Computed values

[r2SCAN] LuO6PbSrTa (P2_1): density = 8.83 g/cm³, energy above competing phases = 6 meV/atom, cohesive energy = 6.44 eV/atom
[HSE06] Hg2Se4Si (I-42m): computed band gap = 1.67 eV